germanium (100) surface in the 2×1 reconstruction with one hydrogen atom at each end of every dimer, etch step (*Ge)2(*GeH)GeH + HF(g) + H2O(g) → (*Ge)2GeHF + *GeH2 + H2O(g) (HF breaking the Ge-Ge dimer bond, with H2O as the proton's relay), simulation cell of 1.28 nm² by r2SCAN+rVV10 => zero-point vibrational energy (ZPVE) correction to the barrier height from the adsorbed state -0.07 eV, ΔZPE for co-adsorption of both molecules prior to reaction 0.16 eV